DFT results

Crystal; Symmetry; Case; Method; PKA displacement at t = 26.14 fs [Å]; PKA displacement at t = 39.17 fs [Å]; PKA displacement at t = 59.54 fs [Å]; PKA displacement at t = 87.34 fs [Å]; PKA displacement at t = 131.26 fs [Å]; PKA displacement at t = 197.24 fs [Å]
hexagonal GaN (gallium nitride); P6_3mc; struck N lattice atom, wurtzite structure, bonded to 4 Ga, 192-atom cell at 0 K, kicked along [0.45 -1 0.55 0.56], 32° from pointing at a bonded neighbour, on a line that passes 1.0 Å from the Ga atom 1.6 Å ahead, one trajectory after a recoil of 15.7 eV; r2SCAN molecular dynamics; 1.90; 2.14; 2.20; 1.97; 2.30; 2.19